{"formula": "CaMg2P2", "sg": "P-3m1", "xc": "the study of doping limits (r2SCAN+rVV10, against HSE06's band edges)", "n-type doping limit below the conduction band minimum [eV]": -0.341, "p-type pinning level E_pin − E_VBM [eV]": -0.23}
{"formula": "CdIn2SnP4", "sg": "I-42m", "xc": "the study of doping limits (r2SCAN, against HSE06's band edges)", "n-type doping limit below the conduction band minimum [eV]": -0.07, "p-type pinning level E_pin − E_VBM [eV]": 0.50}
{"formula": "Zn2TeS", "sg": "Cm", "xc": "the study of doping limits (r2SCAN+rVV10, against HSE06's band edges)", "n-type doping limit below the conduction band minimum [eV]": 0.23, "p-type pinning level E_pin − E_VBM [eV]": -0.62, "lower of the n-type and p-type doping limits [eV]": -0.62}
{"formula": "Ga2GeSe", "sg": "I-42d", "xc": "the study of doping limits (r2SCAN, against HSE06's band edges)", "n-type doping limit below the conduction band minimum [eV]": 0.14, "p-type pinning level E_pin − E_VBM [eV]": 0.14, "lower of the n-type and p-type doping limits [eV]": 0.14}
{"formula": "ordered Mg0.25Cd0.5Zn0.25Se", "sg": "I-4", "xc": "the study of doping limits (r2SCAN, against HSE06's band edges)", "n-type doping limit below the conduction band minimum [eV]": -0.56, "p-type pinning level E_pin − E_VBM [eV]": 0.02}
{"formula": "Sr2CuO2Br", "sg": "R-3m", "xc": "the study of doping limits (r2SCAN, against HSE06's band edges)", "n-type doping limit below the conduction band minimum [eV]": 1.12, "p-type pinning level E_pin − E_VBM [eV]": 0.44}
{"formula": "Cu3Ga3Te4Se2", "sg": "C2", "xc": "the study of doping limits (r2SCAN+rVV10, against HSE06's band edges)", "n-type doping limit below the conduction band minimum [eV]": 0.69, "p-type pinning level E_pin − E_VBM [eV]": -0.30}
{"formula": "beta-PbO", "sg": "Pbcm", "xc": "the study of doping limits (r2SCAN+rVV10, against HSE06's band edges)", "n-type doping limit below the conduction band minimum [eV]": -0.04, "p-type pinning level E_pin − E_VBM [eV]": 0.67}
{"formula": "orthorhombic perovskite PrInO3", "xc": "the study of doping limits (r2SCAN, against HSE06's band edges)", "n-type doping limit below the conduction band minimum [eV]": 0.21, "p-type pinning level E_pin − E_VBM [eV]": 0.69}
{"formula": "Sr4(CN2)N2", "sg": "Pnma", "xc": "the study of doping limits (r2SCAN, against HSE06's band edges)", "n-type doping limit below the conduction band minimum [eV]": -0.15, "p-type pinning level E_pin − E_VBM [eV]": 0.69}
{"formula": "In2S3", "sg": "R-3c", "xc": "the study of doping limits (r2SCAN, against HSE06's band edges)", "n-type doping limit below the conduction band minimum [eV]": -1.07, "p-type pinning level E_pin − E_VBM [eV]": 0.74}
{"formula": "chalcopyrite AgGaSe2", "sg": "I-42d", "xc": "the study of doping limits (r2SCAN, against HSE06's band edges)", "n-type doping limit below the conduction band minimum [eV]": 0.27, "p-type pinning level E_pin − E_VBM [eV]": -0.25}
{"formula": "Zn2Te3O8", "sg": "C2/c", "xc": "the study of doping limits (r2SCAN, against HSE06's band edges)", "n-type doping limit below the conduction band minimum [eV]": 1.31, "p-type pinning level E_pin − E_VBM [eV]": 1.24}
{"formula": "Ba4AgAuO6", "sg": "Cmcm", "xc": "the study of doping limits (r2SCAN, against HSE06's band edges)", "n-type doping limit below the conduction band minimum [eV]": 0.93, "p-type pinning level E_pin − E_VBM [eV]": -0.26}
{"formula": "BeCdSi2P4", "sg": "I-4", "xc": "the study of doping limits (r2SCAN, against HSE06's band edges)", "n-type doping limit below the conduction band minimum [eV]": 0.127, "p-type pinning level E_pin − E_VBM [eV]": 0.35}
{"formula": "chalcopyrite AgAlSe2", "xc": "the study of doping limits (r2SCAN, against HSE06's band edges)", "n-type doping limit below the conduction band minimum [eV]": 0.797, "p-type pinning level E_pin − E_VBM [eV]": -0.15}
{"formula": "Cd2ZnO3", "sg": "Imm2", "xc": "the study of doping limits (r2SCAN, against HSE06's band edges)", "n-type doping limit below the conduction band minimum [eV]": -2.46, "p-type pinning level E_pin − E_VBM [eV]": 0.43, "lower of the n-type and p-type doping limits [eV]": -2.46}
{"formula": "CdTeI", "sg": "C2/m", "xc": "the study of doping limits (r2SCAN+rVV10, against HSE06's band edges)", "n-type doping limit below the conduction band minimum [eV]": 0.36, "p-type pinning level E_pin − E_VBM [eV]": -0.14}
{"formula": "Bi2GeTe4", "sg": "R-3m", "xc": "the study of doping limits (r2SCAN+rVV10, against HSE06's band edges)", "n-type doping limit below the conduction band minimum [eV]": 0.64, "p-type pinning level E_pin − E_VBM [eV]": 0.42}
{"formula": "high-temperature hexagonal BaAl2O4", "xc": "the study of doping limits (r2SCAN, against HSE06's band edges)", "n-type doping limit below the conduction band minimum [eV]": -0.33}
{"formula": "SrSiO3", "sg": "Pm-3m", "xc": "the study of doping limits (r2SCAN, against HSE06's band edges)", "n-type doping limit below the conduction band minimum [eV]": 0.60, "p-type pinning level E_pin − E_VBM [eV]": 0.87, "lower of the n-type and p-type doping limits [eV]": 0.60}
{"formula": "ferroelectric LiNbO3", "sg": "R3c", "xc": "the study of doping limits (r2SCAN, against HSE06's band edges)", "n-type doping limit below the conduction band minimum [eV]": 0.48, "p-type pinning level E_pin − E_VBM [eV]": 2.12}
{"formula": "ordered Mg0.8Zn0.2O", "sg": "C2/m", "xc": "the study of doping limits (r2SCAN, against HSE06's band edges)", "n-type doping limit below the conduction band minimum [eV]": 1.34, "p-type pinning level E_pin − E_VBM [eV]": 0.35, "lower of the n-type and p-type doping limits [eV]": 0.35}
{"formula": "weberite-type Ca2Sb2O7", "xc": "the study of doping limits (r2SCAN, against HSE06's band edges)", "n-type doping limit below the conduction band minimum [eV]": -0.55, "p-type pinning level E_pin − E_VBM [eV]": 0.98}